Calculated properties

clean Ir(111) surface, Ir atom (bonded to 6 O) of intact adsorbed Ir(acac)3, surface concentration Γ = 0.63 nm⁻² | RPBE ΔSCF on r²SCAN+rVV10 geometries (remark: its lab check passed, but had no case like this; less sure for a transition metal in a compound) | binding energy of the Ir 4f7/2 photoemission line (zero at the Fermi level, calibrated using one measured line) 61.62 eV | Ir 4f7/2 core-level shift with respect to the substrate line 0.81 eV